r2SCAN+rVV10 run on Sc-doped rocksalt GaN with 25% of the cation sites substituted, stress-free, one quasi-random Ga36Sc12N48 cell (remark: this method missed its lab check) finished: relative energy with respect to the wurtzite phase = 481.6 meV per formula unit
DFT-LDA run on AlN:Sc (layered hexagonal, planarity enforced, 25% of cation sites, adjacent (0001) planes filled sequentially), stress-free, Al36Sc12N48 cell (remark: not checked against measurements) finished: relative energy with respect to the wurtzite phase = 84.8 meV per formula unit
r2SCAN+rVV10 run on sphalerite-structure GaN:(Zn,Hf) with 4.17 at.% Zn and 4.17 at.% Hf relative to all cations, stress-free, one quasi-random Ga44Zn2Hf2N48 cell (remark: not checked against measurements) finished: relative energy with respect to the wurtzite phase = 24.8 meV per formula unit
DFT (PBEsol) run on planar-constrained hexagonal h-AlN with 6.25% of the cations replaced by Zn and 2.08% by W, stress-free, one quasi-random Al44Zn3WN48 cell (remark: not checked against measurements) finished: relative energy with respect to the wurtzite phase = 173.3 meV per formula unit
DFT (PBEsol) run on cubic (zinc blende) Al0.75Sc0.25N with 6.25 cation% substitutional Ca and compensating N vacancies (2.08% of N sites), stress-free, one quasi-random Al33Sc12Ca3N47 cell (remark: not checked against measurements) finished: relative energy with respect to the wurtzite phase = 123.9 meV per formula unit
r2SCAN+rVV10 run on sphalerite-structure AlN:(Mg,Mo) with 12.5 at.% Mg and 4.17 at.% Mo relative to all cations, stress-free, one quasi-random Al40Mg6Mo2N48 cell (remark: not checked against measurements) finished: relative energy with respect to the wurtzite phase = 53.5 meV per formula unit
HSE06 on r2SCAN+rVV10 geometries run on rock salt GaN with Be on 8.33% of the cation sites and O on 8.33% of the anion sites, stress-free, one quasi-random Ga44Be4N44O4 cell (remark: the same calculation in r2SCAN+rVV10 missed its lab check) finished: relative energy with respect to the wurtzite phase = 888.0 meV per formula unit
r2SCAN meta-GGA run on layered hexagonal (held flat) AlN with Er on 16.7% of the cation sites, stress-free, one quasi-random Al40Er8N48 cell (remark: not checked against measurements) finished: relative energy with respect to the wurtzite phase = 240.1 meV per formula unit
r2SCAN meta-GGA run on cubic (zinc blende) Al0.75Sc0.25N with 18.8 cation% substitutional Be and compensating N vacancies (6.25% of N sites), stress-free, one quasi-random Al27Sc12Be9N45 cell (remark: not checked against measurements) finished: relative energy with respect to the wurtzite phase = 84.0 meV per formula unit
HSE06 on r2SCAN+rVV10 geometries run on GaN in the flat-layer P6_3/mmc-type hexagonal structure (planarity imposed), 50% of cation sites occupied by Er, stress-free, one quasi-random Ga24Er24N48 cell (remark: not checked against measurements) finished: relative energy with respect to the wurtzite phase = 149.2 meV per formula unit
r2SCAN+rVV10 run on AlN in the flat-layer P6_3/mmc-type hexagonal structure (planarity imposed), 16.7% of cation sites occupied by Cr, stress-free, one quasi-random Al40Cr8N48 cell (remark: not checked against measurements; an electronic state is unsure) finished: relative energy with respect to the wurtzite phase = 92.8 meV per formula unit
r2SCAN meta-GGA run on (Li, V)-codoped AlN in the rocksalt structure (16.7% and 16.7% of cation sites, respectively), stress-free, one quasi-random Al32Li8V8N48 cell (remark: the same calculation in r2SCAN+rVV10 missed its lab check; a structure wasn't relaxed in its final electronic state; a structure has almost no gap, so the k-mesh may be too coarse; sensitive to the k-mesh or electronic state) finished: relative energy with respect to the wurtzite phase = 42.5 meV per formula unit
DFT (PBEsol) run on AlN in the flat-layer P6_3/mmc-type hexagonal structure (planarity imposed), 16.7% of cation sites occupied by Dy, stress-free, one quasi-random Al40Dy8N48 cell (remark: not checked against measurements) finished: relative energy with respect to the wurtzite phase = 203.9 meV per formula unit
r2SCAN meta-GGA run on AlN in the flat-layer P6_3/mmc-type hexagonal structure (planarity imposed), 50% of cation sites occupied by Er, stress-free, one quasi-random Al24Er24N48 cell (remark: not checked against measurements) finished: relative energy with respect to the wurtzite phase = 146.2 meV per formula unit
r2SCAN meta-GGA run on zinc blende GaN with Sr on 12.5% of the cation sites and Ti on 12.5% of the cation sites, stress-free, one quasi-random Ga36Sr6Ti6N48 cell (remark: not checked against measurements; sensitive to the k-mesh or electronic state) finished: relative energy with respect to the wurtzite phase = 24.9 meV per formula unit
DFT-LDA run on In-doped rocksalt Al0.75Sc0.25N with 16.7% of the cation sites substituted, stress-free, one quasi-random Al28Sc12In8N48 cell (remark: the same calculation in r2SCAN+rVV10 missed its lab check) finished: relative energy with respect to the wurtzite phase = 159.9 meV per formula unit